DFT results

crystal	system	method	remark	result
Ge (germanium)	interstitial Ru diffusion, path: the lowest for long-range travel, charge 0	HSE06 hybrid DFT	-	diffusion energy barrier 0.48 eV
amorphous multicomponent oxide with In, Ga and Zn cations in a mole ratio of 2:1:2	O atom (bonded to 2 In, 1 Ga and 1 Zn; 3.92 Å from the defect) at interstitial H (charge -1; as a hydroxyl; nearest metals Zn at 2.3 Å, In at 2.5 Å, Zn at 2.5 Å, In at 2.6 Å and Ga at 2.7 Å)	r2SCAN meta-GGA	such values missed their lab check; a learned potential made the glass; it may ionize in a larger cell; metals trap two of the electrons, and in HSE06 such forms are almost never as stable as charge +1; includes a lasting rearrangement of the glass	nuclear quadrupole coupling constant C_Q of ¹⁷O -1.54 MHz; asymmetry parameter η of the electric field gradient tensor 0.82
reaction CH3CO* + O* → CH2CO* + OH* on the Ir(111) surface	-	rev-vdW-DF2	not checked against measurements	reaction energy at infinite separation of the adsorbed species 0.49 eV
a C dangling bond (backed by three Si) with added H near the interface of SiO2 on 4H-SiC(11-20)	0.9 Å into the 4H-SiC from interface 2	r2SCAN meta-GGA	one site in one model; a lower structure may be missing; the same calculation in HSE06 missed its lab check	binding energy (positive if bound) relative to interstitial H 6.8 Å into the 4H-SiC (Fermi level at the VBM of 4H-SiC) 2.95 eV; binding energy (positive if bound) relative to interstitial H 6.8 Å into the 4H-SiC (Fermi level at mid-gap of 4H-SiC) 4.25 eV; binding energy (positive if bound) relative to interstitial H 6.8 Å into the 4H-SiC (Fermi level at the CBM of 4H-SiC) 2.12 eV